{"compound": "ordered W0.5Mo0.5S2", "system": "two-dimensional (2D) nanosheet, in-plane ε_xx = ε_yy = +0.5%", "method": "PBE", "computed smallest direct gap [eV]": 1.665}
{"compound": "PbCdTe2", "space_group": "P3m1", "method": "HSE06", "computed band gap [eV]": 1.37}